Simulation summary

crystal; space group; case; functional; remark; result
Ga2AlAsP2; C2221, orthorhombic; -; PET-MAD-S 1.6 (machine-learned potential); -; formation energy per atom -0.6 eV per atom
CoInSn intermetallic; F-43m, cubic; -; PBEsol; -; min. optical phonon freq. at Γ (imag. as negative) 148.9 cm⁻¹
sodium manganese dioxide; P2/c, monoclinic; -; AM05; -; magnetic moment 0.0 μB per atom
Ge6H14O5; C2, monoclinic; pressurized to 3 GPa; r2SCAN+D3(BJ); -; "mass per unit volume 3.379 g cm⁻³; ⟨dNN⟩ 1.282 Å; average distance from the Ge site to its first coordination shell 1.521 Å"
MnPt2 intermetallic; C2/m, monoclinic; -; r2SCAN; -; formation energy per atom -0.6 eV per atom
InTe2 (indium telluride); C2/m, monoclinic; -; vdW-DF2; doubtful: this method may have relaxed the cell to another structure than the given one; formation energy per atom -0.2 eV per atom
PdAgZnAl intermetallic; F-43m, cubic; -; PET-OMat-S (machine-learned potential); -; volume 15 Å^3/atom
Mg2Al2CdS6; C2/m; -; r2SCAN; -; "mass per unit volume 3.325 g cm⁻³; ⟨dNN⟩ 2.448 Å; cell length a 6.166 Å; length of lattice vector b 11.09 Å; length of lattice vector c 6.295 Å; lattice angle β of the conventional cell 109.0 deg"